AgLaTeS (R-3m), (0001)-oriented surface, Ag-terminated, with Te beneath
functional: r²SCAN+rVV10
E_surf: 0.4 J m-2

Cr2ThGe2 (I4/mmm), (001)-oriented surface, terminated by half a layer of Th, with Ge beneath
functional: r²SCAN
E_surf: 1.7 J m-2

ZnMg2N2 (I4/mmm), (110)-oriented surface, ZnMg2N2-terminated, with ZnMg2N2 beneath
functional: r²SCAN
E_surf: 0.7 J m-2

triclinic W2La2O9, (010)-oriented surface, terminated by 2 O, with La beneath
functional: r²SCAN
E_surf: 1.0 J m-2

Bi2Pd2Ba (P2_1/m), (100)-oriented surface, Bi-terminated, with BaPdBi beneath
functional: r²SCAN+rVV10
E_surf: 0.8 J m-2

2H-indium(III) arsenide, (11-20)-oriented surface, InAs-terminated, with InAs beneath
functional: r²SCAN+rVV10
E_surf: 0.6 J m-2
expt.: InAs (F-43m): surface energy 0.43 J/m² (single crystal, (110) face, indentation)

C8H7CoN3O2S2 (P-1), (011)-oriented surface, S-terminated, with C beneath
functional: r²SCAN+rVV10
E_surf: 0.1 J m-2

angelellite (Fe4O11As2), (1-11)-oriented surface, O-terminated, with FeO beneath
functional: r²SCAN+U
E_surf: 0.7 J m-2

CuCaSb (P6_3/mmc), (10-10)-oriented surface, terminated by Cu (out of CuSb), with Sb (out of CuSb) and 2 Ca beneath
functional: r²SCAN
E_surf: 0.8 J m-2

SnPtTe (P2_13), (210)-oriented surface, Sn-terminated, with Pt beneath
functional: r²SCAN
E_surf: 0.9 J m-2

terbium hexaboride (Pm-3m), (110)-oriented surface, terminated by half a layer of TbB2, with 2 B beneath
functional: r²SCAN
E_surf: 1.7 J m-2

NaCl-type neodymium bismuthide, (100)-oriented surface, NdBi-terminated, with NdBi beneath
functional: r²SCAN+rVV10
E_surf: 0.7 J m-2

SnYb (P4/mmm), (101)-oriented surface, SnYb-terminated, with SnYb beneath
functional: r²SCAN
E_surf: 0.7 J m-2

V2P4S13 (P-1), (001)-oriented surface, P-terminated, with S and 2 S beneath
functional: r²SCAN+rVV10
E_surf: 0.4 J m-2

ordered Mg0.25Zn0.75S (I-42m), (102)-oriented surface, MgZn3S4-terminated, with MgZn3S4 beneath
functional: r²SCAN
E_surf: 0.6 J m-2

Mg2YbSb2 (P-3m1), (10-11)-oriented surface, Mg-terminated, with Sb beneath
functional: r²SCAN+rVV10
E_surf: 0.6 J m-2